crystal  system  functional  remark  result
amorphous SiO2 with 4.1 OH per nm²  band of the O-H stretch of weakly hydrogen-bonded OH bonded to Si (one mode per cell) at the reacting site before the step O-H* + O-HfI3* → (O)2HfI2* + HI (earlier: HfI4 binds at O-H and loses I as HI), 1.5 nm² cell  rev-vdW-DF2  not checked against measurements; one small patch, and a learned potential made the glass  I$_{IR}$ per cell (E ⊥ surface) 140 km/mol
H/Si(001)-(2×1) (fully covered apart from the reacting sites)  band of the antisymmetric C-H stretch of CH3 bonded to Si (2 modes per cell) at the reacting site after the step SiH3CH3(g) → SiH2CH3* + H* (at the two atoms of one dimer (bare Ge and bare Ge)), cell area 2.4 nm²  PBEsol  not checked against measurements; the product may have lower forms  I$_{IR}$ per cell (E ⊥ surface) 1.0 km/mol
a-InGaZnO$_{4}$ (6.9 OH/nm²)  band of the Ti-Cl stretch of Cl bonded to Ti (mixed with the Ti-O stretch of OH bonded to Ga and Ti; the higher in wavenumber of 2 such; one mode per cell) at the reacting site after the step O-H* + TiCl4 → O-TiCl3* + HCl, cell area 1.2 nm²  PBEsol  not checked against measurements; one small patch, and a learned potential made the glass; the product may have lower forms; rough, from few k-points  in-plane IR intensity per cell (x + y) 14 km/mol